When an O atom (neighbours Ga at 1.88 Å (which has 4 O), Ga at 1.90 Å (4 O), Ga at 1.93 Å (4 O); 3.81 Å from the defect) at an O vacancy (charge +2; the missing O was bonded to 3 Ga; nearest metals Ga at 1.7 Å, Ga at 2.1 Å, Ga at 2.2 Å, Ga at 2.5 Å and Ga at 3.3 Å) in amorphous In-Ga-O with In:Ga = 1:5 (convolved with a 1 eV broadening function, energies calibrated on the observed peak of ZnO) is calculated with LAK with a full core hole on r2SCAN geometries (remark: such values missed their lab check; a learned potential made the glass), the onset energy of the oxygen K-edge NEXAFS spectrum at the 0.25 Mb level is 532.83 eV, the E_centroid (O K-edge XAS, 528–548 eV) is 538.52 eV, the energy position of peak 1 of 2 in the O K-edge X-ray absorption near-edge structure is 534.4 eV and the photon energy of O K-edge absorption peak 2 of 2 is 536.9 eV.
When an O atom (of a hydroxyl; neighbours Zn at 1.97 Å (which has 4 O), Ga at 2.21 Å (5 O), In at 2.25 Å (6 O); H at 0.968 Å; 0.97 Å from the defect) at interstitial H (charge +1; as a hydroxyl; nearest metals Zn at 2.5 Å, Ga at 2.7 Å, In at 2.8 Å, Zn at 2.9 Å and Zn at 3.0 Å) in low-density amorphous structure of InGaZnO4 at 5.53 grams per cubic centimetre (convolved with a 1 eV broadening function, energies calibrated on the observed peak of ZnO) is calculated with r2SCAN with a full core hole (remark: such values missed their lab check; a learned potential made the glass), the onset energy of the oxygen K-edge NEXAFS spectrum at the 0.25 Mb level is 533.43 eV, the E_centroid (O K-edge XAS, 528–548 eV) is 539.42 eV, the energy position of peak 1 of 3 in the O K-edge X-ray absorption near-edge structure is 535.9 eV, the photon energy of O K-edge absorption peak 2 of 3 is 539.4 eV and the energy of the 3rd of 3 peaks in the O K-edge XAS spectrum is 541.7 eV.
We ran r2SCAN with half a core hole on an O atom (neighbours Ga at 1.85 Å (which has 4 O), Zn at 2.11 Å (5 O), In at 2.13 Å (6 O), In at 2.24 Å (6 O)) in In-Ga-Zn oxide (amorphous, 2:3:1 metal atomic ratio) (pristine, quenched model 3, 1 eV broadening, energies calibrated against the measured ZnO peak) (remark: such values missed their lab check; a learned potential made the glass) and found that its onset energy of the oxygen K-edge NEXAFS spectrum at the 0.25 Mb level is 532.38 eV, its E_centroid (O K-edge XAS, 528–548 eV) is 539.04 eV, its energy position of peak 1 of 3 in the O K-edge X-ray absorption near-edge structure is 535.1 eV, its photon energy of O K-edge absorption peak 2 of 3 is 540.2 eV and its energy of the 3rd of 3 peaks in the O K-edge XAS spectrum is 545.3 eV.
We ran LAK with a full core hole on r2SCAN geometries on an O atom (neighbours Ga at 1.90 Å (which has 5 O), In at 2.04 Å (6 O), In at 2.07 Å (5 O); 3.62 Å from the defect) at an O vacancy (charge 0; the missing O was bonded to 1 In and 2 Ga; nearest metals Ga at 1.4 Å, Ga at 2.0 Å, In at 2.1 Å, Ga at 3.4 Å and Ga at 3.4 Å) in amorphous In-Ga-O with In:Ga = 1:2 (convolved with a 1 eV broadening function, energies calibrated on the observed peak of ZnO) (remark: such values missed their lab check; a learned potential made the glass) and found that its onset energy of the oxygen K-edge NEXAFS spectrum at the 0.25 Mb level is 531.43 eV, its E_centroid (O K-edge XAS, 528–548 eV) is 538.87 eV, its energy position of peak 1 of 2 in the O K-edge X-ray absorption near-edge structure is 532.4 eV and its photon energy of O K-edge absorption peak 2 of 2 is 538.4 eV.
We ran LAK with a full core hole on r2SCAN geometries on an O atom (neighbours Ga at 1.81 Å (which has 4 O), Ga at 1.87 Å (4 O), Ga at 1.92 Å (5 O)) in amorphous Ga-Zn-O with Ga:Zn = 2:1 (pristine, quenched model 7, 1 eV broadening, energies calibrated against the measured ZnO peak) (remark: such values missed their lab check; a learned potential made the glass) and found that its onset energy of the oxygen K-edge NEXAFS spectrum at the 0.25 Mb level is 532.70 eV, its E_centroid (O K-edge XAS, 528–548 eV) is 539.23 eV, its energy position of peak 1 of 4 in the O K-edge X-ray absorption near-edge structure is 534.9 eV, its photon energy of O K-edge absorption peak 2 of 4 is 537.8 eV, its energy of the 3rd of 4 peaks in the O K-edge XAS spectrum is 540.7 eV and its location of the 4th of 4 maxima in the O K-edge absorption cross-section is 543.0 eV.
We ran r2SCAN with half a core hole on an O atom (neighbours Ga at 1.81 Å (which has 4 O), Ga at 1.85 Å (4 O), Zn at 1.98 Å (4 O)) in amorphous In-Ga-Zn oxide (In:Ga:Zn = 1:2:1) (defect-free, quenched sample 5, rearranged to a lower form, 1 eV broadening, energy scale calibrated to ZnO's measured peak) (remark: such values missed their lab check; a learned potential made the glass) and found that its onset energy of the oxygen K-edge NEXAFS spectrum at the 0.25 Mb level is 532.87 eV, its E_centroid (O K-edge XAS, 528–548 eV) is 539.51 eV, its energy position of peak 1 of 4 in the O K-edge X-ray absorption near-edge structure is 535.2 eV, its photon energy of O K-edge absorption peak 2 of 4 is 537.4 eV, its energy of the 3rd of 4 peaks in the O K-edge XAS spectrum is 540.1 eV and its location of the 4th of 4 maxima in the O K-edge absorption cross-section is 543.3 eV.
We ran LAK with a full core hole on r2SCAN geometries on an O atom (neighbours Ga at 1.83 Å (which has 4 O), In at 2.10 Å (5 O), In at 2.19 Å (6 O)) in In-Ga-Zn oxide (amorphous, 10:1:1 metal atomic ratio) (pristine, quenched model 7, 1 eV broadening, energies calibrated against the measured ZnO peak) (remark: such values missed their lab check; a learned potential made the glass) and found that its onset energy of the oxygen K-edge NEXAFS spectrum at the 0.25 Mb level is 531.76 eV, its E_centroid (O K-edge XAS, 528–548 eV) is 537.94 eV, its energy position of peak 1 of 2 in the O K-edge X-ray absorption near-edge structure is 534.7 eV and its photon energy of O K-edge absorption peak 2 of 2 is 537.6 eV.
We ran LAK with a full core hole on r2SCAN geometries on an O atom (neighbours Ga at 1.85 Å (which has 4 O), Ga at 1.87 Å (4 O), Ga at 1.93 Å (4 O)) in Ga2O3 (amorphous) (pristine, quenched model 6, 1 eV broadening, energies calibrated against the measured ZnO peak) (remark: such values missed their lab check; a learned potential made the glass) and found that its onset energy of the oxygen K-edge NEXAFS spectrum at the 0.25 Mb level is 533.13 eV, its E_centroid (O K-edge XAS, 528–548 eV) is 538.74 eV, its energy position of peak 1 of 3 in the O K-edge X-ray absorption near-edge structure is 534.5 eV, its photon energy of O K-edge absorption peak 2 of 3 is 537.0 eV and its energy of the 3rd of 3 peaks in the O K-edge XAS spectrum is 543.0 eV.
When an O atom (of a hydroxyl; neighbours Zn at 1.92 Å (which has 4 O), Zn at 2.11 Å (4 O), Zn at 2.21 Å (4 O); H at 0.976 Å; 0.98 Å from the defect) at interstitial H (charge +1; as a hydroxyl; nearest metals Zn at 2.4 Å, Zn at 2.4 Å, Zn at 2.4 Å, Zn at 2.7 Å and Ga at 2.7 Å) in amorphous Ga-Zn-O with Ga:Zn = 1:1 (convolved with a 1 eV broadening function, energies calibrated on the observed peak of ZnO) is calculated with LAK with a full core hole on r2SCAN geometries (remark: such values missed their lab check; a learned potential made the glass), the onset energy of the oxygen K-edge NEXAFS spectrum at the 0.25 Mb level is 533.68 eV, the E_centroid (O K-edge XAS, 528–548 eV) is 539.16 eV, the energy position of peak 1 of 3 in the O K-edge X-ray absorption near-edge structure is 535.8 eV, the photon energy of O K-edge absorption peak 2 of 3 is 538.3 eV and the energy of the 3rd of 3 peaks in the O K-edge XAS spectrum is 542.9 eV.
We ran r2SCAN with half a core hole on an O atom (neighbours Ga at 1.81 Å (which has 4 O), Zn at 1.94 Å (4 O), In at 2.01 Å (5 O)) in In-Ga-Zn oxide (amorphous, 1:4:1 metal atomic ratio) (pristine, quenched model 3, 1 eV broadening, energies calibrated against the measured ZnO peak) (remark: such values missed their lab check; a learned potential made the glass) and found that its onset energy of the oxygen K-edge NEXAFS spectrum at the 0.25 Mb level is 531.92 eV, its E_centroid (O K-edge XAS, 528–548 eV) is 539.18 eV, its energy position of peak 1 of 2 in the O K-edge X-ray absorption near-edge structure is 536.0 eV and its photon energy of O K-edge absorption peak 2 of 2 is 539.4 eV.
We ran r2SCAN with a full core hole on an O atom (neighbours Zn at 1.86 Å (which has 4 O), Zn at 1.99 Å (4 O), Zn at 2.01 Å (4 O), Zn at 2.18 Å (5 O)) in In-Ga-Zn oxide (amorphous, 1:1:2 metal atomic ratio) (pristine, quenched model 6, 1 eV broadening, energies calibrated against the measured ZnO peak) (remark: such values missed their lab check; a learned potential made the glass) and found that its onset energy of the oxygen K-edge NEXAFS spectrum at the 0.25 Mb level is 531.92 eV, its E_centroid (O K-edge XAS, 528–548 eV) is 538.76 eV, its energy position of peak 1 of 3 in the O K-edge X-ray absorption near-edge structure is 534.1 eV, its photon energy of O K-edge absorption peak 2 of 3 is 540.3 eV and its energy of the 3rd of 3 peaks in the O K-edge XAS spectrum is 545.5 eV.
We ran r2SCAN with a full core hole on an O atom (of a hydroxyl; neighbours Ga at 1.90 Å (which has 4 O), Ga at 1.90 Å (4 O); H at 0.969 Å; 0.97 Å from the defect) at interstitial H (charge +1; as a hydroxyl; nearest metals Ga at 2.5 Å, Ga at 2.5 Å, Ga at 2.8 Å, Zn at 3.1 Å and Zn at 3.3 Å) in amorphous Ga-Zn-O with Ga:Zn = 5:1 (convolved with a 1 eV broadening function, energies calibrated on the observed peak of ZnO) (remark: such values missed their lab check; a learned potential made the glass) and found that its onset energy of the oxygen K-edge NEXAFS spectrum at the 0.25 Mb level is 534.67 eV, its E_centroid (O K-edge XAS, 528–548 eV) is 539.65 eV, its energy position of peak 1 of 2 in the O K-edge X-ray absorption near-edge structure is 536.4 eV and its photon energy of O K-edge absorption peak 2 of 2 is 539.4 eV.